DFT results

crystal  symmetry  case  theory  remark  result
1T-VS2  P-3m1  sheet, 4 layers  LDA (VWN)  -  density of states within about 0.2 eV of the Fermi energy 0.735 states/eV per atom
TiTaRu2  P4/mmm  (110)-oriented surface, 4.4 Å thick film  PBE  -  density of states within about 0.2 eV of the Fermi energy 0.794 states/eV per atom
LaFe2Ge2  I4/mmm  -  LDA  -  density of states within about 0.2 eV of the Fermi energy 0.830 states/eV per atom
ZrHfC2  R-3m  (10-10)-oriented surface, 4.7 Å thick film  PBEsol  -  density of states within about 0.2 eV of the Fermi energy 0.862 states/eV per atom
epsilon-TaN  P-62m  (10-10)-oriented surface, 16.5 Å thick film  PBEsol  -  density of states within about 0.2 eV of the Fermi energy 0.242 states/eV per atom
RuIr  Pmmn  -  rev-vdW-DF2  -  density of states within about 0.2 eV of the Fermi energy 0.903 states/eV per atom; mean carrier speed at the Fermi energy 5.164 10⁵ m/s
ZrPtSi2  Pmn21  (100) surface, 8.2 Å film  PW91  -  density of states within about 0.2 eV of the Fermi energy 0.370 states/eV per atom
BaFe2S3  Cmcm  (110) surface, 20.3 Å film  PBE  doubtful  density of states within about 0.2 eV of the Fermi energy 0.590 states/eV per atom